Calculated properties

At the DFT-r2SCAN level, the complex formed by O-site N and Hf-site Si (NO–SiHf) in HfO2 (hafnium oxide) (Pca2_1) (remark: some electrons of N_O–Si_Hf(-2) may be the host's own) shows a binding energy ((N_O-Si_Hf)^2- from N_O^- + Si_Hf^-, positive if bound) of 0.02 eV.